When Cu diffusion along the coincidence interface of Ru(0001) with N-terminated WC-type TaN(0001) (16:13 coincidence cell, rotation angle 13.9°, TaN strained by 2.2% and 2.2%) is calculated with RPBE (remark: the same calculation in r2SCAN missed its lab check; an idealized interface; not relaxed in its magnetic state), the energy of the pair of substitutional Cu and a vacancy on Ru sites above the most stable state of Cu there is 0.39 eV.